Simulation summary

β-Si3N4(0001) with 6.0 OH and 6.0 NH per nm², after adsorbing 4.0 HCl per nm², 1.50 nm² cell by HSE06//r2SCAN+rVV10 (remark: a rebuilt layer, which a real surface needn't reach; the starting surface has a lower form) -> shift of the vacuum level from the unmodified surface (against the potential deep in the slab) 0.19 eV
amorphous In-Ga-Zn oxide (In:Ga:Zn = 3:2:1), Zn atom (bonded to 5 O at 1.97 to 2.16 Å), defect-free, quenched sample 6 by r2SCAN (remark: such values missed their lab check; a learned potential made the glass; the sign means little, as η is near 1) -> quadrupole coupling C_Q of ⁶⁷Zn -17.7 MHz, field-gradient asymmetry η 0.99
monoclinic ZrO2 (P21/c), Ni on Zr's site, net spin 2 μB at charge -2 and 1 μB at charge -3 by r2SCAN (remark: one charge would lose its carrier to a band; the host also self-traps holes; such energies were too low in their lab check) -> vertical emission energy if radiative (hole capture at charge -3) 2.74 eV
wurtzite AlN (P63mc), Si on Al's site next to Ti on Al's site, charge -1, spin 3/2, about C1 symmetry, nucleus: Si with 4 N at 1.68 to 1.79 Å, part of the defect, 3.21 Å from the atom with the most spin by HSE06 (remark: the isotropic part lacks core polarization) -> principal ²⁹Si hyperfine value (smallest in size) -29.6 MHz, principal ²⁹Si hyperfine value (middle in size) -30.5 MHz, principal ²⁹Si hyperfine value (largest in size) -32.4 MHz